Computed values

crystal, system, theory, remark, energy relative to Ab Ba stacking [meV per unit cell], interlayer spacing d (between the facing atomic planes) [angstrom], rigid-layer shear (C) mode frequency [cm-1], rigid-layer breathing mode frequency [cm-1]
antiparallel bilayer of boron phosphide in Ab Cb stacking, "anion positions in capital letters, lowest atomic plane first", DFT-LDA, not checked against measurements, -49.96, 3.519, 33.3, 70.9